With effective-mass theory with HSE06 parameters and dopant level, we obtain for InP:Cd ([Cd] = 1×10¹⁴ cm⁻³, ε = +0.52%) (remark: the next with an even envelope) a next-level splitting of 25.2 meV. With r2SCAN+rVV10, we obtain for TlYO2Br2 (Pmmn) a density of 5.74 g/cm^3, an E_hull (compound itself excluded from the hull) of 84 meV per atom and an atomization energy per atom of 4.48 eV atom⁻¹. Calculations on bismuth oxysulfide (Pnnm) with HSE06 yield a calculated minimum vertical gap between the valence and conduction bands of 1.99 eV. With r2SCAN, we obtain for NaBaThF7 (P21/m) an atomic volume of 15.2 A^3/atom. With r2SCAN, we obtain for CsCl-type PdBe a density of 8.62 g/cm^3, an E_hull (compound itself excluded from the hull) of -42 meV per atom, an atomization energy per atom of 4.53 eV atom⁻¹ and a DOS(E_F) of 0.46 per eV per atom. In the lab, it shows a density of 8.54 g/cm³ (X-ray density). Calculations on a H interstitial in palladium selenate (C2/c) with the study of a defect (r2SCAN, against HSE06's band edges) yield an E_form (mid-gap Fermi level, growth conditions favoring the defect) of 1.28 eV. Calculations on Rb2NaHoCl6 (I4/m) with r2SCAN+rVV10 (remark: 4f moments left out) yield a magnetic moment per atom of 0.00 Bohr magnetons per atom. Calculations on TmBe3N3 (P63/mmc) with r2SCAN yield an enthalpy of formation of -1.28 eV atom⁻¹.